First-principles data

Compound	Space group	System	Method	Remark	ΔE_f [eV]
GeFCl	P1	neutral Cl-site vacancy (2-fold site), 36-atom cell, chemical potentials of the pure elements	SevenNet-0 (machine-learned potential)	doubtful: it includes the strain energy of another functional's geometry	2.3
Zn4Pt4Sr3	I-42m	neutral C interstitial, 33-atom cell, chemical potentials of the pure elements	PET-OMat-S (machine-learned potential)	-	1.9
Sr4Mg3Al	P4/mmm	neutral Mg-on-Sr antisite (8-fold site), 32-atom cell, from the pure elements	r2SCAN+SOC	doubtful: it includes the strain energy of another functional's geometry	0.4
Ni2In2Bi	P3m1	neutral Ni interstitial, 30-atom cell, from the pure elements	MS-PBEl	doubtful: it includes the strain energy of another functional's geometry	0.7
AlGa4CuO8	F-43m	neutral Al on the Ga site, 28-atom cell, chemical potentials of the pure elements	r2SCAN	-	-3.0
MgK2C2O6	R-3m	neutral H interstitial, 33-atom cell, chemical potentials of the pure elements	HSE06	doubtful: it includes the strain energy of another functional's geometry	2.9
Ba4SbS2	P21/m	neutral H interstitial, 28-atom cell, chemical potentials of the pure elements	PET-MAD-S 1.6 (machine-learned potential)	-	-1.4
InIr7	Fm-3m	neutral Ir-site vacancy (next to 12 Ir), in the iridium-rich limit, using a cell of 32 atoms	PBEsol	-	3.0
SnAg5Pd6	P2/m	neutral Pd on the Ag site (next to 2 Ag, 8 Pd and 2 Sn), 24-atom cell, chemical potentials of the pure elements	PBEsol	-	0.0
UOTe	P4/nmm	neutral Te-site vacancy, 24-atom cell, chemical potentials of the pure elements	r2SCAN	doubtful: it includes the strain energy of another functional's geometry	1.0
Rh7Ru5	P2/m	neutral Ru-site vacancy (next to 6 Rh and 6 Ru), in the ruthenium-rich limit, using a cell of 24 atoms	HSE06	doubtful: it includes the strain energy of another functional's geometry	2.8
MgS	Pmmn	neutral S interstitial, in the sulfur-rich limit, using a cell of 72 atoms	HSE06	doubtful: it includes the strain energy of another functional's geometry	0.6
Sn3Ir4La2Ge	P-4m2	neutral Ge on the Sn site (4-fold site), 30-atom cell, chemical potentials of the pure elements	HSE06	doubtful: it includes the strain energy of another functional's geometry	-0.5
GaFe2CrC	P4/mmm	neutral Cr-site vacancy, 30-atom cell, chemical potentials of the pure elements	HSE06	doubtful: it includes the strain energy of another functional's geometry	0.9
InAlB2P4	Pmm2	neutral P vacancy (site 1 of 3), 32-atom cell, from the pure elements	PBEsol	-	2.3
CaGe3S4	Pm	neutral H interstitial, 32-atom cell, from the pure elements	r2SCAN+rVV10	doubtful: it includes the strain energy of another functional's geometry	1.1